Calculated properties

Task: estimate the PBEsol result for Al2 B1 P2 Sb1 in P3m1.
Answer: bulk modulus K 89 GPa

Task: estimate the EAM (force field) result for CoPt4Ni in P4/mmm.
Answer: bulk modulus K 244 GPa

Task: estimate the PET-MAD-S 1.6 (machine-learned potential) result for W2TiSi2C5 in R3m.
Answer: bulk modulus K 207 GPa

Task: estimate the PBEsol result for Cu2ZrP2 in P-3m1.
Answer: bulk modulus K 145 GPa

Task: estimate the LDA result for half-Heusler VCoSn.
Answer: bulk modulus K 178 GPa

Q: What does SevenNet-l3i5+D3(BJ) (machine-learned potential) give for LiRuF6 in P312?
A: The bulk modulus K is 32 GPa.

Task: estimate the PET-OMat-S (machine-learned potential) result for Be2 Cd1 Te6 Zn3 in P3m1.
Answer: bulk modulus K 44 GPa

Task: estimate the PET-OMat-S (machine-learned potential) result for NbIrCo4 in F-43m.
Answer: bulk modulus K 196 GPa

Task: estimate the SevenNet-0 (machine-learned potential) result for Ni4 Pd1 Sc1 in F-43m.
Answer: bulk modulus K 186 GPa

Task: estimate the MACE-MPA-0 (machine-learned potential) result for O8 Si2 Ti1 W1 in Imm2.
Answer: bulk modulus K 232 GPa

Q: What does revPBE0+SOC give for Al2 As2 Ga2 P1 Sb1 in Fmm2?
A: The bulk modulus K is 70 GPa.

Q: What does PBEsol give for C1 N1 Nb1 V1 in P-6m2?
A: The bulk modulus K is 309 GPa.

Q: What does PET-OMat-S (machine-learned potential) give for N2 Ta1 Ti1 in Pmmn?
A: The bulk modulus K is 292 GPa.

Q: What does SevenNet-0 (machine-learned potential) give for La1 Sn2 Zn1 in P4/nmm?
A: The bulk modulus K is 49 GPa.

Q: What does PBEsol give for Hg1 Na2 S2 Se2 Sn1 in C2?
A: The bulk modulus K is 25 GPa.

Task: estimate the PBEsol result for Ca2Pd2Si in Immm.
Answer: bulk modulus K 77 GPa

Q: What does HSE06+D3(BJ) give for S4 Se1 Zr1 in P2/m?
A: The bulk modulus K is 44 GPa.

Q: What does HSE12s give for Au3 Bi2 K1 Rb2 in R-3m?
A: The bulk modulus K is 16 GPa.

Task: estimate the PBEsol result for B2 Ca1 O6 Zr1 in R-3c.
Answer: bulk modulus K 118 GPa

Q: What does rVV10 give for ordered V2Te0.25Se0.75 in I4mm?
A: The bulk modulus K is 70 GPa.

Task: estimate the MACE-MPA-0 (machine-learned potential) result for In2 Mg1 Sr1 Zn1 in I-4m2.
Answer: bulk modulus K 35 GPa

Q: What does MACE-MPA-0 (machine-learned potential) give for Ge1 Mg6 O8 in Fm-3m?
A: The bulk modulus K is 132 GPa.

Q: What does PBEsol give for Ru1 Si2 Zr2 in Immm?
A: The bulk modulus K is 180 GPa.

Task: estimate the PET-OMAD-S (machine-learned potential) result for Ba3 Br1 Pb1 Sb1 Se2 in Immm.
Answer: bulk modulus K 34 GPa

Q: What does BEEF-vdW give for NiAg2 in I4/mmm?
A: The bulk modulus K is 98 GPa.

Q: What does PBEsol give for Cd4 Hg1 S1 Se4 in Imm2?
A: The bulk modulus K is 54 GPa.

Q: What does PBEsol give for Ge1 Si4 Sn1 in I-4m2?
A: The bulk modulus K is 77 GPa.

Q: What does HSE06 give for MgRuIrSn in F-43m?
A: The bulk modulus K is 193 GPa.

Task: estimate the PET-MAD-S 1.6 (machine-learned potential) result for K1 Po2 Y1 in P63/mmc.
Answer: bulk modulus K 30 GPa

Task: estimate the PBEsol result for Ga1 In1 S2 Se1 Te1 Zn1 in P1.
Answer: bulk modulus K 39 GPa

Q: What does PBEsol give for Cu2 Na1 Te2 Tl1 in P-3m1?
A: The bulk modulus K is 39 GPa.

Q: What does PET-OMAD-S (machine-learned potential) give for Ti2AuAgAl2 in P-6m2?
A: The bulk modulus K is 125 GPa.